Task: estimate the PBEsol result for Al2FeMn (110) (Cmcm) (12.2 Å film).
Answer: density of states within about 0.2 eV of the Fermi level 0.791 states/eV per atom, spin polarisation near the Fermi level -43.01 % and largest spin moment on one atom 2.830 μB

Q: What does LDA give for the (110) surface of Rh4CoNi5 (C2/m) (10.5 Å film)?
A: The density of states within about 0.2 eV of the Fermi level is 1.859 states/eV per atom, the spin polarisation near the Fermi level is -17.89 % and the largest spin moment on one atom is 1.716 μB.

Task: estimate the r2SCAN result for the (110) surface of NiCu2Zn3 (P4/mmm) (7.6 Å film).
Answer: density of states within about 0.2 eV of the Fermi level 0.415 states/eV per atom

Q: What does HSE06 give for InRu2Y3 (101) (P4/mmm) (9.8 Å film)?
A: The density of states within about 0.2 eV of the Fermi level is 0.402 states/eV per atom.